Computed values

RPBE//r2SCAN+rVV10 predicts that the etch step (*N)2(*NH)Sn(NH2) + HCl(g) → (*N)2(*NH)SnCl + NH3(g) (HCl replacing NH2; Sn in place of the reacting Si atom) on (0001) surface of β-Si₃N₄ terminated by NH₂ (6.0 nm⁻²) and NH (6.0 nm⁻²) (1.50 nm² cell) (remark: r2SCAN+rVV10 missed its lab check on barriers; a higher saddle may lie on the way; the saddle covers only a later part of the step; the saddle covers only part of the step) has a reverse activation energy relative to the adsorbed products of 0.25 eV.

RPBE//r2SCAN+rVV10 predicts that the ligand transfer O* + BBr3 → O-BBr2* + Br*, which hands Br to a top Hf atom (originally bonded to 6 O) on m-HfO₂(1̄11), clean surface (1.31 nm² cell) (remark: not checked against measurements; a higher saddle may lie on the way; the saddle covers only part of the step) has a reverse activation barrier, E_a,rev of 0.21 eV.

RPBE//r2SCAN+rVV10 gives the etch step (*Ge)GeH3 + *Ge-H → *Ge + *Ge + GeH4(g) (GeH4 leaving, with a neighbour's H; once the site has reacted with 2 H2) on (2×1) Si₀.₅Ge₀.₅(100) with one hydrogen atom chemisorbed on each atom of the surface dimers (1.22 nm² cell) (remark: r2SCAN+rVV10 missed its lab check on barriers; may include the relief of strain in an etched pit; one random arrangement of the alloy) a reverse activation energy relative to the adsorbed products of 0.82 eV.

r2SCAN+rVV10 gives the etch step *AlF2 + *N + HF(g) + H2O(g) → *AlF2-F + *N-H + H2O(g) (HF splitting its H-F bond over AlF2 and N, with H2O as the proton's relay) on AlN(0001) with 3/4 ML F, relative to top-layer Al (1.00 nm² cell) (remark: not checked against measurements; a barrierless path may exist; a higher saddle may lie on the way; a lower path may exist; other bonds change too; the polar slab has an unscreened field; the product isn't quite the equation's; the saddle covers only a later part of the step; the saddle covers only part of the step) a reverse activation energy relative to the adsorbed products of 1.10 eV.

HSE06-D3(BJ)//r2SCAN+rVV10 with a ωB97M-V cluster correction gives the etch step OH(g) → OH (on its neighbour Si and a further Si), with the surface's Si-Si parted (the first reaction of OH• near the Si-Si back bond of (*Si)2Si(OH)2; once the site has reacted with 1 H2O) on Si(111), with one H on each top Si atom (1.15 nm² cell) (remark: r2SCAN+rVV10 missed its lab check on barriers; a barrierless path may exist; a lower path may exist; another bond may react more easily; its electronic state is in doubt; semilocal DFT tends to lower or remove radicals' barriers) an E_a,rev (from an intermediate) of 0.07 eV.

r2SCAN+rVV10 predicts that a Ge dangling bond (backed by two Si and one Ge) near the interface of SiO2 on relaxed Si0.5Ge0.5(001) (0.5 Å into the Si0.5Ge0.5 from interface 2, total charge 0, reaction: Ge-H + H2O → Ge-OH + H2) (remark: one path at one site in one model; the products have a lower arrangement; not checked against measurements) has a reverse energy barrier of 1.06 eV and an energy of the final state relative to the initial state of 1.12 eV.

HSE06-D3(BJ)//r2SCAN+rVV10 gives the reaction O-H* + SiMe2(NMe2)2 → O-SiMe2(NMe2)* + HNMe2 (first ligand exchange) on a-SiO₂ surface, OH coverage 4.1 nm⁻² (1.45 nm² cell) (remark: r2SCAN+rVV10 missed its lab check on barriers; a higher saddle may lie on the way; one patch of a glass that a learned potential made; other bonds change too; the saddle covers only a later part of the step; the saddle covers only part of the step) a reverse activation energy from the adsorbed products of 1.06 eV.

HSE06-D3(BJ)//r2SCAN+rVV10 with a ωB97M-V cluster correction predicts that the etch step (*Ge)2GeI2 + I2(g) → (*Ge)GeI3 + *GeI (I2 breaking the Ge-Ge back bond; once the site has reacted with 1 HI) on (111) surface of germanium with one H atop every top-layer Ge atom (1.25 nm² cell) (remark: r2SCAN+rVV10 missed its lab check on barriers; a ligand bridges two atoms, which the equation doesn't show; a lower path may exist; other bonds change too) has a reverse activation barrier, E_a,rev of 0.65 eV.